Mo((CH3)3CN)2(N(CH3)2)(NH3) adsorbed on Mo/N-terminated β-Mo2N(001) by rev-vdW-DF2 (remark: this method missed its lab check; the program warned about an electronic state; some starts fell apart, so it may be short-lived) -> ΔE_form (ref. Mo(s), CH₄(g), NH₃(g), H₂(g)) 3.49 eV
CH₃CC(O)CCHCHC(ads) on Ir(111) by rev-vdW-DF2 -> adsorbate net charge from Bader charge analysis -0.80 e, ΔΦ (after minus before adsorption) at one adsorbate per 1.03 nm² -0.21 eV, wavenumber of the stiffest harmonic adsorbate mode 3016 cm⁻¹
Si₃H₈* → SiH₃SiHSiH₃* + H* on Si-terminated TiSi(210) (b < c < a) by harmonic transition-state theory on r2SCAN+rVV10//rev-vdW-DF2 (remark: the same calculation in rev-vdW-DF2 missed its lab check on barriers; it probably has a faster way to split) -> common logarithm of the rate constant of the back reaction in s⁻¹ per site, at 300 °C and unit coverages 6.9, log₁₀ of the surface reaction probability per collision from the gas phase at 300 °C 0.0
Nb₂O₅ (amorphous), one H2 molecule, at one cell's lowest site, centred 2.79 Å from the nearest atom of the undisturbed glass, closest contact H to O 2.54 Å by r2SCAN+rVV10 (remark: not checked against measurements; a learned potential made the glass) -> gas insertion energy E_ins (w.r.t. the free gas, negative for binding) -0.14 eV, ZPE correction to the solution energy 0.09 eV
W(110) with 3.5 F per nm² on its terrace, etch step *WOF3 + *F → WOF4(g) (the W is an adatom, and takes F from the terrace), 1.13 nm² cell by r2SCAN+rVV10 (remark: not checked against measurements; a higher saddle may lie on the way) -> activation energy 0.95 eV, reverse barrier height referenced to an intermediate 0.24 eV, overall activation energy with desorption included, taken as the largest climb from any state to a later one 4.26 eV
the gas-phase dissociative electron attachment e⁻ + Et2S2 → CH3CH2SS⁻ + C2H5, parent molecule: diethyl disulfide by PBE0-D3(BJ)//ωB97X-D3(BJ) (remark: not checked against measurements) -> thermochemical reaction threshold ΔE(0 K) 0.77 eV
a-In–Ga–Zn–O with cation ratio In:Ga:Zn = 1:1:4, O atom (neighbours Zn at 1.97 Å (which has 4 O), Ga at 1.98 Å (5 O), Zn at 2.01 Å (4 O), Zn at 2.05 Å (4 O)), defect-free, quenched sample 2, 1 eV broadening, energy scale calibrated to ZnO's measured peak by r2SCAN with half a core hole (remark: not checked against measurements; a learned potential made the glass) -> X-ray absorption cross-section σ at O K-edge peak 1 of 3 1.01 Mb, peak absorption cross section at the oxygen K edge (2nd peak out of 3) 1.01 Mb, O K-edge absorption cross section at the 3rd of 3 peaks 0.93 Mb
a-In–Ga–Zn–O with cation ratio In:Ga:Zn = 4:2:3, Ga atom (bonded to 5 O at 1.83 to 2.17 Å), defect-free, quenched sample 2 by HSE06 on r2SCAN geometries (remark: such values missed their lab check; a learned potential made the glass) -> ⁷¹Ga quadrupole coupling C_Q (eQV_zz/h) 14.9 MHz
interstitial F in amorphous In-Zn-O with an In/Zn atomic ratio of 1/2, at a site where it rests at charge -1 as a fluoride ion, with F bonded to Zn at 2.08 Å, Zn at 2.26 Å, Zn at 2.29 Å, Zn at 2.31 Å, Fermi level at the conduction band minimum, against ½F2 by HISS (remark: a learned potential made the glass; not checked against measurements; one site in one model) -> E^f (q = -1) -3.23 eV
hydroxylated (0001) surface of α-Al₂O₃ with a bridging OH density of 15.3 nm⁻², C atom (in C6H16HfN2; bonded to 2 H, N and C; C-N 1.45 Å, C-C 1.53 Å) of the adsorbed product of the step O-H* + O-Hf(NEtMe)3* → (O)2Hf(NEtMe)2* + HNEtMe (earlier: Hf(NEtMe)4 binds at O-H and loses NEtMe as HNEtMe), coverage 0.73 per nm² by HSE06 ΔSCF on r2SCAN+rVV10 geometries (remark: its lab check passed, but had no case like this; the product may have lower forms) -> C 1s BE (vs. E_vac of the adsorbate-free surface, one-point calibration to experiment) 290.03 eV
O-doped zinc-blende AlN with 6.25% anion substitution and compensating cation vacancies on 2.08% of cation sites, stress-free, Al47N45O3 cell by HSE06 on r2SCAN+rVV10 geometries (remark: not checked against measurements) -> energy above the wurtzite phase 55.6 meV per formula unit
tetragonal Hf₀.₅Zr₀.₅O₂ (P42/nmc) whose O sites are 3.12% vacant, uncompensated, clamped to the polar phase's (111) plane at -2% biaxial strain, in its own lowest orientation, one quasi-random Hf16Zr16O62 cell by r2SCAN+rVV10 (remark: this method missed its lab check; the tetragonal cell is distorted, and is tetragonal only on average; linear only in small fields; functionals disagree widely; the atoms moved further after the cell was relaxed, which leaves some stress) -> mean static relative permittivity at constant strain 41.6, out-of-plane static dielectric constant (constant strain, fourfold axis ~55° from the surface normal) 52.7, lowest principal low-frequency permittivity at constant strain, electronic plus ionic 17.6, intermediate principal static dielectric constant at constant strain 39.2, highest principal static k value at fixed strain 67.9